Computed values

## rhombohedral Mg2SSe in R-3m, -2.4% biaxial strain in the (11-20) plane
PBEsol+D3(BJ) results
hole mass (harmonic mean over directions): 0.394 m_e
energy relative to the unstrained cell: 10.82 meV/atom
mean in-plane stress, positive in tension: -4.196 GPa

## rhombohedral TiSi5C6 in R3
DFT-PBE results
hole mass (harmonic mean over directions): 1.600 m_e

## trigonal Mo4SeTe7 in P3m1
GLLB-SC results
hole mass (harmonic mean over directions): 1.646 m_e

## CsKO in F-43m
DFT (LDA) results
hole mass (harmonic mean over directions): 2.010 m_e
elastic constant C11: 73.61 GPa
elastic constant C12: 14.13 GPa
elastic constant C44: -0.75 GPa

## orthorhombic Zn7S6Se in Imm2
DFT (r2SCAN) results
hole mass (harmonic mean over directions): 0.456 m_e

## orthorhombic In2AlSb3 in Imm2
DFT-PBEsol results
remark: doubtful: the gap is so narrow that the bands may be inverted
hole mass (harmonic mean over directions): 0.042 m_e

## hexagonal MgS (magnesium monosulfide) in P63mc
r2SCAN+D3(BJ)-ATM results
hole mass (harmonic mean over directions): 0.816 m_e

## cubic sodium tetrathioantimonate
DFT-PBE results
hole mass (harmonic mean over directions): 1.004 m_e